formula  space group  case  theory  remark  result
LiBeP  P63/mmc  -  GGA-PBEsol  -  DOS within ~0.2 eV of EF 0.054 states/eV per atom
MgHfIrZn  F-43m  on the lattice of MgTiIrZn  r²SCAN-L  -  DOS within ~0.2 eV of EF 0.512 states/eV per atom; mean magnitude of the group velocity on the Fermi surface 5.036 10⁵ m/s
tetragonal CaZrPt₂  P4/mmm  -  optB88-vdW  doubtful  DOS within ~0.2 eV of EF 0.587 states/eV per atom; mean magnitude of the group velocity on the Fermi surface 4.980 10⁵ m/s
TaVFe4Ga2  I4/mmm  -  DFT-LDA  -  DOS within ~0.2 eV of EF 0.291 states/eV per atom